Simulation summary

formula	space group	case	functional	remark	result
MgVF6	Fm-3m	-	r2SCAN+SOC	-	maximum spin magnetic moment on a single atom 0.952 μ_B; maximum magnitude of the site-projected orbital moment 0.016 μ_B
NbIr2	C2/m	on the lattice of CrIr2	MACE-MPA-0 (machine-learned potential)	-	GH 204.9 GPa; Young's modulus (Voigt–Reuss–Hill average) 554.0 GPa; Hill-averaged Poisson ratio 0.352; vL (polycrystal) 6.767 km/s; shear sound speed (polycrystalline) 3.237 km/s; θD from elastic constants 455.0 K
W5Cu	#123	-	HSE06 hybrid DFT	-	formation energy from the elements 0.28 eV atom⁻¹
CaSnC2O6	#148	(0001) in-plane biaxial strain of +3%	SCAN	-	computed bandgap energy 4.04 eV
Fe5In	#65	-	r2SCAN meta-GGA	-	spin polarization near the Fermi level -43.89 %; maximum spin magnetic moment on a single atom 2.864 μ_B
SbS	#164	(0001) in-plane biaxial strain of +0.5%	vdW-DF3-opt2	-	energy relative to the unstrained structure 0.353 meV/atom; mean in-plane stress σ∥ (positive = tensile) 0.450 GPa
W2Co2NiRh	#5	(001) in-plane biaxial strain of -1.6%	r2SCAN meta-GGA	-	cell length a 4.411 angstrom; unit cell dimension b 7.797 angstrom; c 4.520 angstrom; mass density 14.46 g/cm³; mean nearest-neighbor separation 2.539 angstrom; shortest bond length from Co to its first coordination sphere 2.528 angstrom
MoAu3	#139	-	DFT (PBEsol)	-	density of states within about 0.2 eV of the Fermi energy 0.803 states/eV per atom; ⟨vF⟩ 2.610 10⁵ m/s; spin polarization near the Fermi level 37.96 %; maximum spin magnetic moment on a single atom 0.774 μ_B
Pb5GeO8	#2	(001) in-plane biaxial strain of -1%	r2SCAN+rVV10	-	distance from Pb to its farthest first-shell neighbor 2.539 angstrom; out-of-plane strain normal to (001) 0.978 %
ZrTa2C3	#71	-	r2SCAN meta-GGA	-	computed bandgap energy 0.00 eV
TiMo2Si3Ge3	#5	ε_[010] = -1.2%, uniaxial	r2SCAN meta-GGA	-	density of states within about 0.2 eV of the Fermi energy 0.350 states/eV per atom; energy relative to the unstrained structure 2.104 meV/atom; uniaxial stress (+ tensile, − compressive) -3.986 GPa
Rb4HClBr2	#10	-	PET-OMAD-S (machine-learned potential)	-	bulk modulus B0 13 GPa
Bi3O4Br	#123	-	MACE-MPA-0 (machine-learned potential)	without LO-TO splitting	highest-frequency Γ mode without LO–TO splitting 479 cm⁻¹
InAl3P4	P3m1	-	GFN1-xTB (tight binding)	-	cell volume per atom 22.7 Å³ per atom
Ag9Au	#83	-	MVS	-	density of states within about 0.2 eV of the Fermi energy 0.257 states/eV per atom
B1 CdTe	-	(110) in-plane biaxial strain of +1.5%	MS-B86bl	-	density of states within about 0.2 eV of the Fermi energy 0.462 states/eV per atom; ⟨vF⟩ 5.465 10⁵ m/s; energy relative to the unstrained structure 2.353 meV/atom; mean in-plane stress σ∥ (positive = tensile) 1.048 GPa